{"formula": "[Au(C₆H₅N₃)(OH)(H₂O)₂]2+ cation in aqueous media", "case": "square planar, singlet, ligand bound by 1 ring N, protonated at ring N; ligand, in any protonation state: benzotriazole", "xc": "ωB97M-V/SMD//B3LYP-D4 with no outer waters", "Au–N(ring) Wiberg bond index": 0.48, "WBI of the Au–O(hydroxide) bond": 0.62, "lowest Au–OH2 Wiberg bond index": 0.27, "maximum Au–OH₂ Wiberg bond index": 0.31}